TiIrPt2 [P4/mmm] by r2SCAN meta-GGA => PDOS(E_F) of titanium 3d orbitals per eV per atom of Ti 0.22, PDOS(E_F) of iridium 5d orbitals per eV per atom of Ir 0.78, PDOS(E_F) of platinum 5d orbitals per eV per atom of Pt 0.61
ThRhSi₃ [No. 107] by r2SCAN meta-GGA => PDOS(E_F) of thorium 6d orbitals per eV per atom of Th 0.34, PDOS(E_F) of thorium 5f orbitals per eV per atom of Th 0.27, PDOS(E_F) of rhodium 4d orbitals per eV per atom of Rh 0.23, PDOS(E_F) of silicon 3p orbitals per eV per atom of Si 0.17
Ta4Nb3Mo2 [P-1] by r2SCAN meta-GGA => PDOS(E_F) of tantalum 5d orbitals per eV per atom of Ta 0.97, PDOS(E_F) of niobium 4d orbitals per eV per atom of Nb 0.91, PDOS(E_F) of molybdenum 4d orbitals per eV per atom of Mo 0.59
DyCo₄B₄ [No. 137] by r2SCAN meta-GGA => PDOS(E_F) of dysprosium 5d orbitals per eV per atom of Dy 0.29, PDOS(E_F) of cobalt 3d orbitals per eV per atom of Co 0.55, PDOS(E_F) of boron 2p orbitals per eV per atom of B 0.17
LaMg₂Ag₂Sn₂ [No. 166] by r2SCAN meta-GGA => PDOS(E_F) of lanthanum 5d orbitals per eV per atom of La 0.78, PDOS(E_F) of lanthanum 4f orbitals per eV per atom of La 0.095, PDOS(E_F) of silver 4d orbitals per eV per atom of Ag 0.029, PDOS(E_F) of tin 5s orbitals per eV per atom of Sn 0.018, PDOS(E_F) of tin 5p orbitals per eV per atom of Sn 0.27
Cs₆TaP₄ [No. 186] by r²SCAN+rVV10 => PDOS(E_F) of tantalum 5d orbitals per eV per atom of Ta 0.027, PDOS(E_F) of phosphorus 3p orbitals per eV per atom of P 1.64
CaPdCu₂Ga₄ [No. 166] by r2SCAN meta-GGA => PDOS(E_F) of calcium 3d orbitals per eV per atom of Ca 0.31, PDOS(E_F) of palladium 4d orbitals per eV per atom of Pd 0.24, PDOS(E_F) of copper 3d orbitals per eV per atom of Cu 0.094, PDOS(E_F) of gallium 4s orbitals per eV per atom of Ga 0.043, PDOS(E_F) of gallium 4p orbitals per eV per atom of Ga 0.35
Sc₆P₂S [No. 14] by r2SCAN meta-GGA => PDOS(E_F) of scandium 3d orbitals per eV per atom of Sc 1.13, PDOS(E_F) of phosphorus 3p orbitals per eV per atom of P 0.083, PDOS(E_F) of sulfur 3p orbitals per eV per atom of S 0.065
CaYPt₁₀ [No. 47] by r2SCAN meta-GGA => PDOS(E_F) of calcium 3d orbitals per eV per atom of Ca 0.10, PDOS(E_F) of yttrium 4d orbitals per eV per atom of Y 0.20, PDOS(E_F) of platinum 5d orbitals per eV per atom of Pt 0.65
Y2CuSn3 [Fmmm] by r2SCAN meta-GGA => PDOS(E_F) of yttrium 4d orbitals per eV per atom of Y 0.62, PDOS(E_F) of copper 3d orbitals per eV per atom of Cu 0.060, PDOS(E_F) of tin 5s orbitals per eV per atom of Sn 0.022, PDOS(E_F) of tin 5p orbitals per eV per atom of Sn 0.14
Nb₆CoGa [No. 200] by r2SCAN meta-GGA => PDOS(E_F) of niobium 4d orbitals per eV per atom of Nb 1.07, PDOS(E_F) of cobalt 3d orbitals per eV per atom of Co 0.63, PDOS(E_F) of gallium 4s orbitals per eV per atom of Ga 0.033, PDOS(E_F) of gallium 4p orbitals per eV per atom of Ga 0.25
Ba₅Mg₄Ag₄ [No. 87] by r2SCAN meta-GGA => PDOS(E_F) of barium 5d orbitals per eV per atom of Ba 1.12, PDOS(E_F) of silver 4d orbitals per eV per atom of Ag 0.035
La₂ZnSi₃ [No. 69] by r2SCAN meta-GGA => PDOS(E_F) of lanthanum 5d orbitals per eV per atom of La 0.29, PDOS(E_F) of lanthanum 4f orbitals per eV per atom of La 0.077, PDOS(E_F) of zinc 3d orbitals per eV per atom of Zn 0.007, PDOS(E_F) of silicon 3p orbitals per eV per atom of Si 0.10
Cr₂IrB₂ [No. 71] by r2SCAN meta-GGA => PDOS(E_F) of chromium 3d orbitals per eV per atom of Cr 0.69, PDOS(E_F) of iridium 5d orbitals per eV per atom of Ir 0.38, PDOS(E_F) of boron 2p orbitals per eV per atom of B 0.20
Hf₄GePN₂ [No. 187] by r2SCAN meta-GGA => PDOS(E_F) of hafnium 5d orbitals per eV per atom of Hf 0.33, PDOS(E_F) of germanium 4s orbitals per eV per atom of Ge 0.018, PDOS(E_F) of germanium 4p orbitals per eV per atom of Ge 0.33, PDOS(E_F) of phosphorus 3p orbitals per eV per atom of P 0.049, PDOS(E_F) of nitrogen 2p orbitals per eV per atom of N 0.051
CaIrGa5 [P4/mmm] by r2SCAN meta-GGA => PDOS(E_F) of calcium 3d orbitals per eV per atom of Ca 0.27, PDOS(E_F) of iridium 5d orbitals per eV per atom of Ir 0.31, PDOS(E_F) of gallium 4s orbitals per eV per atom of Ga 0.039, PDOS(E_F) of gallium 4p orbitals per eV per atom of Ga 0.23